Calculated properties

We ran HSE06 on r2SCAN geometries on an In atom (neighbours O at 2.03, 2.14, 2.18 and 2.25 Å; nearest metal Zn at 2.96 Å; 1.88 Å from the defect) with the most spin in its sphere at an O vacancy (charge +1; the missing O was bonded to 2 In and 2 Zn; nearest metals In at 1.9 Å, In at 2.2 Å, Zn at 2.4 Å, Zn at 3.1 Å and Zn at 3.6 Å) in low-density a-InGaZnO4 (ρ = 5.53 g/cm³) (remark: a learned potential made the glass; this form is never the stable one in HSE06) and found that its s contribution to the local spin moment in the PAW sphere is 0.099 electrons, its p component of the local spin magnetization in the PAW sphere is 0.069 electrons and its net spin of d character in the atom's projector augmented-wave sphere is 0.009 electrons.